{"compound": "NiBiO₃", "space_group": "R3c, no. 161", "method": "r2SCAN+U+rVV10", "net spin moment [μB per atom]": 0.2}
{"compound": "TeO3", "space_group": "Fddd", "method": "PBE", "net spin moment [μB per atom]": 0.0}
{"compound": "Cu₂CsICl₂", "space_group": "Cmcm, no. 63", "method": "r2SCAN+rVV10", "net spin moment [μB per atom]": 0.0}
{"compound": "KFeO2", "space_group": "Ama2", "method": "r2SCAN+U", "net spin moment [μB per atom]": 0.0}
{"compound": "MnPdZn", "space_group": "I4mm", "method": "r²SCAN", "net spin moment [μB per atom]": 1.4}
{"compound": "FeCu₃S₄", "space_group": "P3m1, no. 156", "method": "PBE", "net spin moment [μB per atom]": 0.0}
{"compound": "Fe₂PrB₆", "space_group": "Pmma, no. 51", "method": "PBE", "remark": "4f moments left out", "net spin moment [μB per atom]": 0.0}
{"compound": "SrNb2O4", "space_group": "Pmc21", "method": "PBE", "net spin moment [μB per atom]": 0.0}
{"compound": "LuPaIr2", "space_group": "P21/c", "method": "PBEsol", "net spin moment [μB per atom]": 0.0}
{"compound": "TiReOsSi", "space_group": "F-43m", "method": "PBE", "net spin moment [μB per atom]": 0.0}
{"compound": "USnP2", "space_group": "P4/nmm", "method": "PBE", "net spin moment [μB per atom]": 0.6}
{"compound": "Co₂O₅P", "space_group": "P4₁22, no. 91", "method": "r²SCAN", "net spin moment [μB per atom]": 0.0}
{"compound": "FeF₃", "space_group": "Cmmm, no. 65", "method": "r2SCAN+U", "net spin moment [μB per atom]": 0.0}
{"compound": "ZrBaB₂O₆", "space_group": "P2₁, no. 4", "method": "r²SCAN", "net spin moment [μB per atom]": 0.0}
{"compound": "NbCu₂LiSe₄", "space_group": "I4̄, no. 82", "method": "r2SCAN+rVV10", "net spin moment [μB per atom]": 0.0}
{"compound": "NiRbO₂", "space_group": "C2/m, no. 12", "method": "r²SCAN", "net spin moment [μB per atom]": 0.0}
{"compound": "Cr₃Ta₃BP₂", "space_group": "P6̄2m, no. 189", "method": "r²SCAN", "net spin moment [μB per atom]": 0.0}
{"compound": "GeC4F3", "space_group": "P1", "method": "r2SCAN+rVV10", "net spin moment [μB per atom]": 0.0}
{"compound": "USc₄N₅", "space_group": "I4/mmm, no. 139", "method": "r²SCAN", "net spin moment [μB per atom]": 0.0}
{"compound": "In₅CuZr₂", "space_group": "I4/mmm, no. 139", "method": "PBE", "net spin moment [μB per atom]": 0.0}
{"compound": "Be₂NiHf", "space_group": "Cmcm, no. 63", "method": "r²SCAN", "net spin moment [μB per atom]": 0.0}
{"compound": "VAgO₃", "space_group": "R3̄, no. 148", "method": "r2SCAN+U", "net spin moment [μB per atom]": 0.0}
{"compound": "Li₇N₂Cl", "space_group": "Cmmm, no. 65", "method": "r2SCANh", "net spin moment [μB per atom]": 0.0}
{"compound": "Ti₂GeO₆", "space_group": "C2/m, no. 12", "method": "HSE06", "net spin moment [μB per atom]": 0.0}